Calculated properties

According to r2SCAN+rVV10//rev-vdW-DF2, the reaction RuO(Cp)* → RuO* + (Cp)* on Ru(10-11) (remark: this method puts whole depositions too far uphill) has an energy of reaction with all species adsorbed separately of -0.53 eV.
According to optB88-vdW//rev-vdW-DF2, the surface reaction cyclo[C(CHCH₃)CHCHCHCHCH](ads) → cyclo[C(CHCH₂)CHCHCHCHCH](ads) + H(ads) on Mo(110) (remark: not checked against measurements) has an energy of reaction with all species adsorbed separately of -0.66 eV.